* PdNb2Se3S3, 2D sheet: PET-OMat-S (machine-learned potential) mixing energy relative to isostructural PdNb2S6 and PdNb2Se6 sheets 0.227 meV atom⁻¹